{"compound": "Ca4GeSe5", "space_group": "I4", "method": "GGA-PBEsol", "theoretical band gap Eg [eV]": 1.90}
{"compound": "CdInPSe", "space_group": "R3m", "method": "evGW0@r²SCAN", "theoretical band gap Eg [eV]": 1.39}